With DFT (PBE), we obtain for NbRuO4 (space group #65) a D(E) averaged from about 0.4 eV below to about 0.4 eV above EF of 0.649 states/eV per atom.

With DFT (PBEsol), we obtain for the (0 1 0) surface of tantalum(V) oxide (Ta2O5) (space group #59) (13.0 Å thick layer) a geometric slab thickness excluding atomic radii of 10.98 angstrom and a shortest interatomic distance of 1.876 angstrom.

With DFT (PBE), we obtain for TaAsP(1 0 0) surface (space group #12) (8.0 Å thick layer) (remark: doubtful: it includes the strain energy of another functional's geometry) a γ_surf of 1.28 J m-2.

With HSE06 hybrid DFT, we obtain for a nanosheet of molybdenum(IV) telluride (MoTe2) an electron affinity of 3.47 eV.

With DFT (PBEsol), we obtain for MoWC (space group #18) a min. optical phonon freq. at Γ (imag. as negative) of 116.4 cm^-1.

Calculations on a sulfur-for-nitrogen substitution in SnMg2SiN4 (space group #82) (substituted fraction x = 1/16) with DFT-LDA yield an a of 4.736 angstrom, a length of lattice vector c of 8.879 angstrom, a mean distance between the dopant and the closest atom of 2.181 angstrom and a relative variation of the volume per atom of 4.305 %.

Calculations on a nanosheet of SnCuO2 (space group #99) (layer number N = 1) with vdW-DF (remark: doubtful: it includes the strain energy of another functional's geometry) yield a ΔHf of -0.82 eV per atom.

Calculations on L12 AlZr3(1 1 1) surface (5.1 Å thick layer) with DFT (PBE) yield a workfunction of 3.97 eV.